## the reaction IrH(PF3)4* → Ir(PF3)4* + H* on Si-terminated IrSi(011) (axes b < a < c)
optB88-vdW//rev-vdW-DF2 results
remark: the same calculation in rev-vdW-DF2 missed its lab check; the barrier may be too low, as DFT didn't follow the whole path
forward activation barrier from the adsorbed reactant: 0.31 eV
E$_{TS}$ − E(gas-phase reactant): -0.86 eV

## reaction BC* → B* + C* on Si-terminated tetragonal WSi2(112)
RPBE//rev-vdW-DF2 results
remark: the surface itself rearranges
forward activation barrier from the adsorbed reactant: 1.83 eV

## CH$_3$C(CH$_2$)(CH$_3$)N* → CH$_3$C(CH$_2$)CH$_3$* + N* on Mo(321)
RPBE//rev-vdW-DF2 results
forward activation barrier from the adsorbed reactant: 0.87 eV

## AlI$_2$_ads → AlI_ads + I_ads on aluminum-terminated Al$_3$Ta(110)
rev-vdW-DF2 results
remark: this method missed its lab check; the top lies below the separated reactants or products
forward activation barrier from the adsorbed reactant: 0.32 eV

## SiH$_2$SiH$_2$* dissociation to 2 SiH$_2$* on the Si termination of NbSi$_2$(10$\bar{1}$2)
optB88-vdW//rev-vdW-DF2 results
remark: the same calculation in rev-vdW-DF2 missed its lab check; an adsorbate has partly split
forward activation barrier from the adsorbed reactant: 0.31 eV

## the reaction Ni(tmeda)Cl2* → NiCl2* + tmeda* on Ni/Si-terminated NiSi(111), tmeda: tetramethylethylenediamine
r2SCAN+rVV10//rev-vdW-DF2 results
remark: the same calculation in rev-vdW-DF2 missed its lab check; may be bound too weakly, as this method favours another spin; the path may rise further; it probably has a faster way to split; only an estimate, as no saddle converged
forward activation barrier from the adsorbed reactant: 0.39 eV
E$_{TS}$ − E(gas-phase reactant): -1.78 eV

## the reaction CHCHCHC* → CHCHC* + CH* on Ru(10-11)
r2SCAN+rVV10//rev-vdW-DF2 results
remark: the same calculation in rev-vdW-DF2 missed its lab check
forward activation barrier from the adsorbed reactant: 0.78 eV

## reaction chain-C6* → CCCC* + C2* on Si-terminated MnP-type RhSi(011) (axes b < a < c), chain-C6: a chain of bare carbon atoms
r2SCAN+rVV10//rev-vdW-DF2 results
remark: the same calculation in rev-vdW-DF2 missed its lab check
forward activation barrier from the adsorbed reactant: 1.90 eV

## breakup of adsorbed Al(CH$_3$CH(CH$_2$)CH$_3$)F into surface-bound AlF and CH$_3$CH(CH$_2$)CH$_3$ fragments on the Al/Co-terminated (110) face of CoAl
RPBE//rev-vdW-DF2 results
forward activation barrier from the adsorbed reactant: 0.52 eV

## CH$_3$C(CH$_2$)CH$_3$* → CH$_3$C(CH$_2$)CH$_2$* + H* on Al/Ni-terminated NiAl(110)
RPBE//rev-vdW-DF2 results
remark: the reactant is unbound in this method, so this means little
forward activation barrier from the adsorbed reactant: 1.16 eV

## CH$_3$CH$_2$CH$_2$C* → CH$_3$CH$_2$CHC* + H* on Co/Si-terminated CoSi(100)
RPBE//rev-vdW-DF2 results
forward activation barrier from the adsorbed reactant: 0.59 eV

## CH$_2$C_ads → CHC_ads + H_ads on aluminum-terminated RuAl(100)
RPBE//rev-vdW-DF2 results
forward activation barrier from the adsorbed reactant: 0.81 eV